First-principles data

Q: What does SevenNet-l3i5 (machine-learned potential) give for a 2D form of Cr2IBr5 (remark: doubtful: the cell and its end members may not have kept one structure)?
A: The mixing enthalpy ΔH_mix with respect to CrI3 and CrBr3 in the same 2D structure is 5.044 meV/atom.